Computed values

GeInSbS4 (I-4m2, tetragonal)
functional: SCAN
remark: doubtful: it includes the strain energy of another functional's geometry
formation energy: -0.3 eV atom⁻¹

β-mercury sulfide (F-43m, cubic)
functional: DFT (LDA)
polycrystalline longitudinal sound velocity: 3.297 km s⁻¹
speed of sound (shear waves, polycrystal): 1.335 km s⁻¹
elastic Debye temperature θD: 153.6 K
experiment: HgS (cinnabar, P3121): longitudinal speed of sound 2.4 km/s, transverse speed of sound 1.27 km/s; HgS (phase not stated): Debye temperature 152 K (calorimetric, extrapolated to 0 K)

Sb2FeGaO6 (R3), -3% biaxial strain in the (0001) plane, other dimensions held
functional: DFT-PBEsol
magnetization M: 0.5 μB per atom

W3GeSi5 (Fmm2, orthorhombic)
functional: SevenNet-0 (machine-learned potential)
mean atomic volume: 14 Å³ per atom

GaAlO3 (R-3, rhombohedral)
functional: DFT (LDA)
effective mass of electrons: 0.31 m0

InGaAs2 (P3m1, trigonal)
functional: DFT-PBEsol
second-order elastic constant C44: 25.89 GPa
ν_VRH: 0.280
Vickers hardness (empirical model): 4.705 GPa
polycrystalline longitudinal sound velocity: 4.318 km s⁻¹
speed of sound (shear waves, polycrystal): 2.388 km s⁻¹
elastic Debye temperature θD: 269.4 K

Ge3Si8C3 (Cm, monoclinic)
functional: PBE+D3(BJ)
calculated energy band gap: 0.0 eV

PbZn4Se5 (I4/mmm, tetragonal)
functional: DFT-PBEsol
mean atomic volume: 21 Å³ per atom